* monoclinic ordered Cs0.5Li0.5H2N (No. 6): r2SCAN (remark: doubtful) hole effective mass (harmonic mean over directions) 1.470 m_0
* monoclinic Fr3Cs3H2Cl4 (No. 12): OFR2 (remark: doubtful) hole effective mass (harmonic mean over directions) 8.615 m_0
* GaAlSe3 (R32): rMGGAC hole effective mass (harmonic mean over directions) 0.542 m_0
* rhombohedral ScMg3AlO6 (No. 160): r2SCAN hole effective mass (harmonic mean over directions) 1.321 m_0
* tetragonal Ti4Pt4PbSi3 (No. 121): r2SCAN hole effective mass (harmonic mean over directions) 0.673 m_0
* monoclinic BaSr5S2Se4 (No. 8): PBEsol hole effective mass (harmonic mean over directions) 0.478 m_0, shear modulus (VRH average) 29.20 GPa, E_VRH 72.45 GPa, highest Gamma-point phonon wavenumber of the calculated cell 230.8 cm⁻¹, energy of mixing ΔE_mix (reference states: Ba3SSe2 and Sr3SSe2, both in space group P-3m1) 7.609 meV/atom, Poisson's ratio (Hill) 0.241
* monoclinic ScInZn2Rh2O8 (No. 12): r2SCAN+rVV10 hole effective mass (harmonic mean over directions) 1.772 m_0, energy of mixing ΔE_mix (reference states: ScZnRhO4 and InZnRhO4, both in space group Imma) 3.436 meV/atom
* rhombohedral ordered In0.25Al0.75P0.5Sb0.5 (No. 160): optB88-vdW hole effective mass (harmonic mean over directions) 0.203 m_0, shear modulus (VRH average) 31.89 GPa, E_VRH 80.70 GPa, second-order elastic constant C11 105.0 GPa, second-order elastic constant C12 35.32 GPa
* orthorhombic ordered Na0.5Li0.5CuS (No. 44): optB88-vdW hole effective mass (harmonic mean over directions) 0.209 m_0, energy of mixing ΔE_mix (reference states: NaCuS and LiCuS, both in space group P63/mmc) 13.58 meV/atom
* tetragonal Cs2TaOCl5 (No. 107): r2SCAN+D3(BJ) hole effective mass (harmonic mean over directions) 1.831 m_0
* monoclinic LiH3S2 (No. 12): r2SCAN+D3(BJ) (remark: doubtful) hole effective mass (harmonic mean over directions) 1.314 m_0
* triclinic Tl2SeSO5 (No. 1): r2SCAN hole effective mass (harmonic mean over directions) 1.457 m_0
* triclinic Y4Sc2WO12 (No. 1): PBEsol (remark: doubtful) hole effective mass (harmonic mean over directions) 2.689 m_0
* rhombohedral Sn2ZrSiO6 (No. 146): rVV10 hole effective mass (harmonic mean over directions) 0.526 m_0, shear modulus (VRH average) 26.84 GPa, E_VRH 67.31 GPa, second-order elastic constant C11 176.3 GPa, second-order elastic constant C12 68.97 GPa
* orthorhombic ordered AlP0.25As0.75 (No. 25): r2SCAN (remark: doubtful) hole effective mass (harmonic mean over directions) 0.323 m_0
* trigonal Ba3As6N8O6 (No. 147): PBEsol hole effective mass (harmonic mean over directions) 2.219 m_0, shear modulus (VRH average) 34.93 GPa, E_VRH 89.79 GPa, second-order elastic constant C11 141.3 GPa, second-order elastic constant C12 53.12 GPa, second-order elastic constant C13 36.67 GPa
* rhombohedral Lu2Sc3In2N7 (No. 160): r2SCAN hole effective mass (harmonic mean over directions) 0.437 m_0
* tetragonal Rb5NaSOTe (No. 99): LDA hole effective mass (harmonic mean over directions) 1.707 m_0, energy of mixing ΔE_mix (reference states: Rb5NaO2Te and Rb5NaS2Te, both in space group P4/mmm) 4.213 meV/atom
* CaSnBr4 (C2/m): OFR2 hole effective mass (harmonic mean over directions) 0.786 m_0
* LiLuPdSn (F-43m): r2SCAN hole effective mass (harmonic mean over directions) 0.207 m_0
* CsNa2LaI6 (R3): LDA+SOC (remark: doubtful) hole effective mass (harmonic mean over directions) 1.369 m_0
* monoclinic CaOBr (No. 12): optB88-vdW hole effective mass (harmonic mean over directions) 1.246 m_0
* monoclinic Cs2WO2S2 (No. 15): mTASK (remark: doubtful) hole effective mass (harmonic mean over directions) 3.181 m_0
* monoclinic Sr2ZrSnO6 (No. 6): PBEsol (remark: doubtful) hole effective mass (harmonic mean over directions) 3.833 m_0
* NaAuPbTe2 (P2/c): PBEsol hole effective mass (harmonic mean over directions) 0.424 m_0, shear modulus (VRH average) 9.54 GPa, E_VRH 25.59 GPa, Poisson's ratio (Hill) 0.342, longitudinal wave velocity of the polycrystalline aggregate 2.334 km/s, shear sound speed (polycrystalline) 1.145 km/s
* monoclinic Mg2ZnSSeTe (No. 5): mBEEF (remark: doubtful) hole effective mass (harmonic mean over directions) 0.695 m_0
* trigonal CaZn2P2 (No. 164): GLLB-SC hole effective mass (harmonic mean over directions) 0.259 m_0
* trigonal SrPb2Te3 (No. 164): AM05 hole effective mass (harmonic mean over directions) 0.222 m_0
* rhombohedral RbGdIn2I6 (No. 146): r2SCAN hole effective mass (harmonic mean over directions) 0.794 m_0, shear modulus (VRH average) 1.83 GPa, E_VRH 5.19 GPa, second-order elastic constant C11 14.43 GPa, second-order elastic constant C12 12.37 GPa, second-order elastic constant C13 8.85 GPa
* cubic ordered Mg0.75Zn0.25Se (No. 215): TASK hole effective mass (harmonic mean over directions) 0.602 m_0
* K3Ag3Sb2 (R-3m): LDA hole effective mass (harmonic mean over directions) 0.385 m_0
* triclinic RbSbCl3F (No. 1): PBEsol (remark: doubtful) hole effective mass (harmonic mean over directions) 1.861 m_0